Computed values

formula; space group; theory; remark; energy of formation [eV per atom]
Zn2CaSeO6; R3; DFT-PBEsol; -; -1.5
SnCaBa; Pnma; WC; doubtful: it includes the strain energy of another functional's geometry; -0.7
Hf4Nb4InSn; Cmmm; r²SCAN+rVV10; -; -0.2
BiHgRbBr3Cl3; P1; MS-PBEl; -; -1.0
Rh2MoMg; P4/mmm; DFT-PBEsol; -; -0.3
Y5Si; C2/m; DFT-r2SCAN; -; -0.1
Au8FeMnSc2; I4/mmm; DFT-HSE06; -; -0.5
Au2Na4PAs; Amm2; PBEsol+D3(BJ)-ATM+SOC; -; -0.5